Calculated properties

a-La₂O₃/a-SiO₂ interface with a nearby oxygen vacancy (1.8 Å into the amorphous La2O3 from interface 1, total charge 0, reaction: the O vacancy + H2 → 2 H on its cations) was studied in r2SCAN+rVV10 (remark: one path at one site in one model; a lower spin state wasn't relaxed; not checked against measurements), where its forward barrier equals 0.19 eV. a regular In-O bond near the boundary between an amorphous SiO₂ layer and its amorphous InGaZnO₄ underlayer (model 2) (0.4 Å into the amorphous SiO2 from interface 1, total charge 0, reaction: In-O + NH3 → In-NH2 + H-O) was studied in RPBE (remark: one path at one site in one model; the bonds that change differ from those named; may include a change elsewhere in the stack; not checked against measurements), where its forward barrier equals 2.92 eV, its reverse barrier equals 0.44 eV and its reaction energy (final less initial state) equals 2.48 eV. a Si dangling bond (backed by two O and one Si) near the interface of SiO2 on Si(110) (1.4 Å into the amorphous SiO2 from interface 1, total charge 0, reaction: Si-H → bare Si + H on a nearby anion) was studied in RPBE (remark: one path at one site in one model; the same calculation in HSE06 missed its lab check), where its forward barrier equals 3.13 eV, its reverse barrier equals 0.85 eV and its reaction energy (final less initial state) equals 2.27 eV. regular network Hf-O bond near the interface of a-In₃GaZn₂O₈ with an a-HfO₂ overlayer (1.7 Å into the amorphous HfO2 from interface 1, total charge 0, reaction: among the atoms of Hf-O + H2, a step that breaks Zn-O and H-H and forms In-H, Zn-O and O-H) was studied in r2SCAN+rVV10 (remark: one path at one site in one model; a more direct path may be much lower; not checked against measurements), where its forward barrier equals 0.37 eV and its reverse barrier equals 0.46 eV. Within r2SCAN+rVV10, an N dangling bond (backed by two Si and one Ga) near the interface of Si3N4 on the polar faces of GaN (1.3 Å into the amorphous Si3N4 from interface 1, the Ga face, (0001), of GaN against Si3N4, total charge 0, reaction: N-H + H′2 → N-H′ + HH′) (remark: one path at one site in one model; an end point may not be fully relaxed; more than one step, with one saddle converged; not checked against measurements) is found to have a forward barrier of 1.17 eV. an O vacancy near the interface of GeO2 on Ge(001) (0.6 Å into the amorphous GeO2 from interface 1, total charge 0, reaction: Ge-Ge + H2 → Ge-H + H-Ge) was studied in r²SCAN (remark: one path at one site in one model; the bonds that change differ from those named; may include a change elsewhere in the stack; not checked against measurements), where its forward barrier equals 1.03 eV, its reverse barrier equals 1.76 eV and its reaction energy (final less initial state) equals -0.73 eV. a-HfO₂/a-InGaZn₄O₇ interface with a nearby oxygen vacancy (6.7 Å into the amorphous InGaZn4O7 from interface 1, total charge 0, reaction: the O vacancy + H2 → 2 H on its cations) was studied in r2SCAN+rVV10 (remark: one path at one site in one model; not checked against measurements), where its forward barrier equals 1.48 eV, its reverse barrier equals 0.70 eV and its reaction energy (final less initial state) equals 0.79 eV. a regular Si-O bond near the interface of monoclinic HfO2(001) on amorphous SiO2 (0.6 Å into the amorphous SiO2 from interface 1, total charge 0, reaction: Si-O + H2 → Si-H + H-O) was studied in RPBE (remark: one path at one site in one model; the bonds that change differ from those named; may include a change elsewhere in the stack; more than one step, with one saddle converged; not checked against measurements), where its forward barrier equals 2.52 eV and its reverse barrier equals 1.03 eV. a-ZrO₂/a-SiO₂ interface with a nearby oxygen vacancy (5.4 Å into the amorphous SiO2 from interface 1, total charge 0, reaction: Si-Si + H2 → Si-H + H-Si) was studied in HISS (remark: one path at one site in one model; may include a change elsewhere in the stack; not checked against measurements), where its forward barrier equals 2.64 eV, its reverse barrier equals 2.72 eV and its reaction energy (final less initial state) equals -0.08 eV. a N3≡Ga• dangling bond near the Si₃N₄/Al₀.₂₅Ga₀.₇₅N polar-face interfaces (0.6 Å into the Al0.25Ga0.75N from interface 1, the metal face, (0001), of Al0.25Ga0.75N against Si3N4, total charge 0, reaction: Ga• + H2 → Ga-H + H) was studied in RPBE (remark: one path at one site in one model; the released atom ends up bonded, not free; an end point may not be fully relaxed; more than one step, with one saddle converged; the path dips below its start; not checked against measurements), where its forward barrier equals 0.34 eV. Within HISS, a regular Si-N bond near the interface of Si2N2O on Si(001) (2.2 Å into the amorphous Si2N2O from interface 1, total charge 0, reaction: Si-N + H2 → Si-H + H-N) (remark: one path at one site in one model; not checked against measurements) is found to have a forward barrier of 0.90 eV, a reverse barrier of 1.93 eV and a reaction energy (final less initial state) of -1.03 eV. a trivalent silicon defect bonded to three oxygen atoms near the interface of SiO₂ on the polar faces of 4H-SiC (4.6 Å into the amorphous SiO2 from interface 1, the Si face, (0001), of 4H-SiC against SiO2, total charge +1, reaction: Si-H + H on an anion → bare Si + H2) was studied in HISS (remark: one path at one site in one model; the bonds that change differ from those named; the same calculation in HSE06 missed its lab check), where its forward barrier equals 1.28 eV, its reverse barrier equals 0.81 eV and its reaction energy (final less initial state) equals 0.47 eV. a regular O atom near the interface of amorphous HfO2 on amorphous InGaZnO4 (0.7 Å into the amorphous HfO2 from interface 2, total charge +1, reaction: O-H → H on another O, sought towards the channel's middle) was studied in r²SCAN (remark: one path at one site in one model; the reactants have a lower arrangement; not checked against measurements), where its forward barrier equals 0.12 eV and its reaction energy (final less initial state) equals -0.52 eV. Within RPBE, a regular Al-O bond near the interface of Al2O3 on As-terminated In0.5Ga0.5As(001) (1.0 Å into the amorphous Al2O3 from interface 1, the upper As-terminated (001) face of In0.5Ga0.5As against Al2O3, total charge 0, reaction: Al-O + H2O → Al-OH + H-O) (remark: one path at one site in one model; the bonds that change differ from those named; the reactants have a lower arrangement; not checked against measurements) is found to have a forward barrier of 0.89 eV and a reaction energy (final less initial state) of -1.58 eV. Within r²SCAN, a Si dangling bond (backed by two Si and one O) near the interface of HfO2/SiO2 on Si(001) (0.6 Å into the Si from interface 1, the upper (001) face of Si against SiO2, total charge 0, reaction: Si• + H2O → Si-OH + H) (remark: one path at one site in one model; the released atom ends up bonded, not free; an end point may not be fully relaxed; not checked against measurements) is found to have a forward barrier of 2.00 eV, a reverse barrier of 0.67 eV and a reaction energy (final less initial state) of 1.32 eV. Within HSE, a Si dangling bond (two O neighbors and one Si neighbor) near the interface between SiO₂ and Si₀.₇₅Ge₀.₂₅(110) pseudomorphically strained to Si (1.4 Å into the amorphous SiO2 from interface 1, total charge 0, reaction: Si-H → bare Si + H in a nearby bond) (remark: one path at one site in one model; the bonds that change differ from those named; a lower spin state wasn't relaxed; this method missed its lab check) is found to have a forward barrier of 3.13 eV and a reverse barrier of 0.69 eV. Within r²SCAN, regular network Ga-O bond near the interface of a-In₃GaZn₂O₈ with an a-Al₂O₃ overlayer (0.4 Å into the amorphous Al2O3 from interface 1, total charge 0, reaction: Ga-O + NH3 → Ga-NH2 + H-O) (remark: one path at one site in one model; a doubtful saddle; no saddle lies above both ends; not checked against measurements) is found to have a forward barrier of 1.50 eV. a-Al₂O₃/a-InGa₃Zn₂O₈ interface with a nearby oxygen vacancy (1.7 Å into the amorphous InGa3Zn2O8 from interface 2, total charge 0, reaction: the O vacancy + H2 → 2 H on its cations) was studied in HISS (remark: one path at one site in one model; an end point may not be fully relaxed; not checked against measurements), where its forward barrier equals 1.22 eV, its reverse barrier equals 1.45 eV and its reaction energy (final less initial state) equals -0.23 eV. an N dangling bond with three Ga back bonds close to the interface of Al₂SiO₅ on (0001) GaN (1.0 Å into the GaN from interface 2, the N face, (000-1), of GaN against Al2SiO5, total charge 0, reaction: N• + H2 → N-H + H) was studied in HSE (remark: one path at one site in one model; not checked against measurements), where its forward barrier equals 0.24 eV, its reverse barrier equals 0.67 eV and its reaction energy (final less initial state) equals -0.43 eV. a regular Hf-O bond near the interface of amorphous HfO2 on monolayer WSe2 (2.4 Å into the amorphous HfO2 from interface 1, total charge 0, reaction: Hf-O + H2O → Hf-OH + H-O) was studied in r2SCAN+rVV10 (remark: one path at one site in one model; not checked against measurements), where its forward barrier equals 1.03 eV. Within r²SCAN, a Ge dangling bond bonded to two Si atoms and one Ge atom near the interface between SiO₂ and fully relaxed Si₀.₂₅Ge₀.₇₅(001) (0.9 Å into the Si0.25Ge0.75 from interface 1, total charge 0, reaction: Ge-H → bare Ge + H in a nearby bond) (remark: one path at one site in one model; the same calculation in HSE06 missed its lab check) is found to have a forward barrier of 2.12 eV. threefold-coordinated Si atom bonded to two Si and one O, close to the Al₂O₃/Si(001) interface (0.6 Å into the Si from interface 1, the upper (001) face of Si against Al2O3, total charge 0, reaction: Si-H + H′2 → Si-H′ + HH′) was studied in HISS (remark: one path at one site in one model; the same calculation in HSE06 missed its lab check), where its forward barrier equals 2.29 eV, its reverse barrier equals 2.29 eV and its reaction energy (final less initial state) equals 0.00 eV. Within HSE, an As dangling bond (backed by two Ga and one As) near the interface of Al2O3 on As-terminated GaAs(001) (1.6 Å into the GaAs from interface 2, the lower As-terminated (001) face of GaAs against Al2O3, total charge 0, reaction: As-H → bare As + H in a nearby bond) (remark: one path at one site in one model; a route with other bond changes is lower; the bonds that change differ from those named; not checked against measurements) is found to have a forward barrier of 1.25 eV and a reverse barrier of 1.71 eV. Within r2SCAN+rVV10, three-coordinated Si defect (2 × N, 1 × O neighbors) near the interface of Si(001) with Si₄O₅N₂ (4.1 Å into the amorphous Si4O5N2 from interface 1, total charge 0, reaction: Si• + HCl → Si-Cl + H) (remark: one path at one site in one model; the released atom ends up bonded, not free; a doubtful saddle; no saddle lies above both ends; not checked against measurements) is found to have a forward barrier of 0.00 eV. Within HSE, a trivalent silicon defect (neighbors: 2 Ge + 1 O) near the interface of Si-lattice-matched strained Si₀.₇₅Ge₀.₂₅(001) with a HfO₂-on-SiO₂ dielectric (0.4 Å into the Si0.75Ge0.25 from interface 4, the lower (001) face of Si0.75Ge0.25 against SiO2, total charge 0, reaction: Si-H + H′2 → Si-H′ + HH′) (remark: one path at one site in one model; the reactants have a lower arrangement; this method missed its lab check) is found to have a forward barrier of 1.71 eV and a reaction energy (final less initial state) of -0.62 eV. Within HSE, a-HfO₂/a-In₂O₃ interface with a nearby oxygen vacancy (0.6 Å into the amorphous In2O3 from interface 1, total charge +1, reaction: H in the O vacancy → the vacancy + H on a nearby anion) (remark: one path at one site in one model; an end point may not be fully relaxed; not checked against measurements) is found to have a forward barrier of 1.17 eV. a Si dangling bond (backed by two Si and one O) near the interface of Hf0.5Zr0.5O2/SiO2 on Si(001) (0.6 Å into the Si from interface 1, the upper (001) face of Si against SiO2, total charge 0, reaction: Si• + H2 → Si-H + H) was studied in LC-ωPBE (remark: one path at one site in one model; the released atom ends up bonded, not free; the same calculation in HSE06 missed its lab check), where its forward barrier equals 1.10 eV, its reverse barrier equals 0.90 eV and its reaction energy (final less initial state) equals 0.20 eV. Within HSE, a regular O atom near the interface of amorphous Al2O3 on amorphous InGaZn4O7 (1.0 Å into the amorphous InGaZn4O7 from interface 1, total charge +1, reaction: among the atoms of O-H, a step that breaks Zn-O and O-H and forms In-O and O-H) (remark: one path at one site in one model; a more direct path may be much lower; not checked against measurements) is found to have a forward barrier of 0.75 eV and a reverse barrier of 0.06 eV. Within r2SCAN+rVV10, unsaturated Si bond on an Si atom bonded to one Ge, one O and one Si near the interface of HfO₂/SiO₂ on Si₀.₅Ge₀.₅(001) with the in-plane lattice constant of Si (0.7 Å into the Si0.5Ge0.5 from interface 1, the upper (001) face of Si0.5Ge0.5 against SiO2, total charge 0, reaction: Si• + HF → Si-F + H) (remark: one path at one site in one model; the released atom ends up bonded, not free; not checked against measurements) is found to have a forward barrier of 0.98 eV, a reverse barrier of 1.70 eV and a reaction energy (final less initial state) of -0.72 eV. Within HSE, a-HfO₂/a-Al₂O₃ interface with a nearby oxygen vacancy (0.1 Å into the amorphous Al2O3 from interface 1, total charge +1, reaction: H in the O vacancy → the vacancy + H on a nearby anion) (remark: one path at one site in one model; not checked against measurements) is found to have a forward barrier of 2.07 eV, a reverse barrier of 0.13 eV and a reaction energy (final less initial state) of 1.94 eV. Within HISS, a Si dangling bond (backed by two N and one O) near the interface of SiO2 on Si3N4 (0.7 Å into the amorphous Si3N4 from interface 2, total charge 0, reaction: Si-H → bare Si + H on a nearby anion) (remark: one path at one site in one model; more than one step, with one saddle converged; not checked against measurements) is found to have a forward barrier of 2.77 eV and a reverse barrier of 1.96 eV. Within r²SCAN, a N3≡Ga• dangling bond near the SiO₂/GaN polar-face interfaces (0.7 Å into the GaN from interface 1, the Ga face, (0001), of GaN against SiO2, total charge 0, reaction: among the atoms of Ga• + HCl, a step that breaks O-H and forms Ga-Cl) (remark: one path at one site in one model; a more direct path may be much lower; a doubtful saddle; no saddle lies above both ends; not checked against measurements) is found to have a forward barrier of 0.89 eV.